DFT results

r²SCAN predicts that CoN5Ti2Y2 in #63 has a maximum local magnetic moment of 1.58 Bohr magnetons, a spontaneous magnetization of 0.00 T, an abs((N_↑ − N_↓)/(N_↑ + N_↓)) at EF of 0.00 % and a magnetic energy difference ΔE = E_other − EFM (lowest-energy other order) of -15 meV per magnetic atom. r²SCAN gives Cr2Ge in P-3m1 a maximum local magnetic moment of 3.23 Bohr magnetons, a spontaneous magnetization of 0.00 T, an abs((N_↑ − N_↓)/(N_↑ + N_↓)) at EF of 0.00 % and a magnetic energy difference ΔE = E_other − EFM (lowest-energy other order) of -425.8 meV per magnetic atom. r2SCAN+U gives Ni3O8P2 in #166 a maximum local magnetic moment of 1.72 Bohr magnetons, a spontaneous magnetization of 0.00 T and a magnetic energy difference ΔE = E_other − EFM (lowest-energy other order) of -6 meV per magnetic atom. r2SCAN+U gives CrFeO9PRbTlV in #62 (remark: the magnetic order is undecided) a maximum local magnetic moment of 3.89 Bohr magnetons, a spontaneous magnetization of 0.11 T and a magnetic energy difference ΔE = E_other − EFM (lowest-energy other order) of -40 meV per magnetic atom. r²SCAN predicts that AlTiN in R3m (remark: the magnetic order is undecided) has a maximum local magnetic moment of 0.06 Bohr magnetons, a spontaneous magnetization of 0.02 T, an abs((N_↑ − N_↓)/(N_↑ + N_↓)) at EF of 39 % and a magnetic energy difference ΔE = E_other − EFM (lowest-energy other order) of 3 meV per magnetic atom. r²SCAN predicts that InTaV2 in #123 has a maximum local magnetic moment of 2.15 Bohr magnetons, a spontaneous magnetization of 0.00 T, an abs((N_↑ − N_↓)/(N_↑ + N_↓)) at EF of 0.00 % and a magnetic energy difference ΔE = E_other − EFM (lowest-energy other order) of -206 meV per magnetic atom. r2SCAN+rVV10 predicts that MnGeS3 in P-1 has a maximum local magnetic moment of 4.25 Bohr magnetons, a spontaneous magnetization of 0.00 T and a magnetic energy difference ΔE = E_other − EFM (lowest-energy other order) of -29 meV per magnetic atom. r²SCAN predicts that Cu2RuO3 in P21/m (remark: the magnetic order is undecided) has a maximum local magnetic moment of 0.71 Bohr magnetons, a spontaneous magnetization of 0.17 T, an abs((N_↑ − N_↓)/(N_↑ + N_↓)) at EF of 87 % and a magnetic energy difference ΔE = E_other − EFM (lowest-energy other order) of -4 meV per magnetic atom.